First-principles data

Calculations on atomic H on Cp-precovered Ru(0001) (1.3 Cp/nm²) (cell cross-section 1.59 nm^2) with r²SCAN+rVV10//rev-vdW-DF2 (remark: the same calculation in rev-vdW-DF2 missed its lab check on clean surfaces; the clean surface's cell may differ in width) yield an adsorption energy relative to that on the clean surface (positive = destabilized) of 0.02 eV.
With rev-vdW-DF2, we obtain for MoOCl3 on Mo(110) with 5.3 preadsorbed Cl atoms per nm² (cell cross-section 1.12 nm^2) (remark: this method missed its lab check on clean surfaces; the layer rearranges into a higher form than its reference, and a lower one may exist; it may split as it lands; an adsorbed state may be short-lived) an adsorption energy relative to that on the clean surface (positive = destabilized) of 1.52 eV.